First-principles data

Crystal	System	Functional	in-plane transverse strain [%]
WSeTe	freestanding sheet, uniaxial strain of +6% parallel to the shortest primitive vector	GGA-PBE	-1.668
SnZrSe4	freestanding sheet, in-plane uniaxial ε = +2.4%, ⊥ shortest lattice translation	GGA-PBE	-0.838
Sn3S4Se2	freestanding sheet, in-plane uniaxial ε = -0.75%, ⊥ shortest lattice translation	GGA-PBEsol	0.186
In2BiSbTe6	freestanding sheet, uniaxial strain of -1% parallel to the shortest primitive vector	GGA-PBE	0.341
TiBr3 (titanium(III) bromide)	freestanding sheet, uniaxial strain of +1.5% parallel to the shortest primitive vector	GGA-PBEsol	-0.262
BO2N	freestanding sheet, in-plane uniaxial ε = +1%, ⊥ shortest lattice translation	GGA-PBEsol	-0.003
PbSn3O4	sheet, +2.4% uniaxial strain along a shortest lattice vector	GGA-PBEsol	-1.884
ordered MnSe0.75Te0.25	freestanding sheet, uniaxial strain of +1.5% parallel to the shortest primitive vector	GGA-PBEsol	-1.238
InTeI	freestanding sheet, uniaxial strain of +3% parallel to the shortest primitive vector	GGA-PBE	-0.794
TiSnSSe3	sheet, +3% uniaxial strain along a shortest lattice vector	r²SCAN	-0.971
PtZrS4	freestanding sheet, in-plane uniaxial ε = -1%, ⊥ shortest lattice translation	GGA-PBEsol	0.128
WNbS2Se2	freestanding sheet, uniaxial strain of -1% parallel to the shortest primitive vector	GGA-PBEsol	0.247
VReSe2S2	sheet, -0.5% uniaxial strain in its plane, at right angles to a shortest lattice vector	GGA-PBE	0.117
In4Te2SeS	freestanding sheet, uniaxial strain of +1.5% parallel to the shortest primitive vector	GGA-PBE	-0.382
SnHfSeS3	freestanding sheet, uniaxial strain of -2% parallel to the shortest primitive vector	GGA-PBEsol	0.478
VHfS4	freestanding sheet, in-plane uniaxial ε = +1.6%, ⊥ shortest lattice translation	GGA-PBEsol	-0.235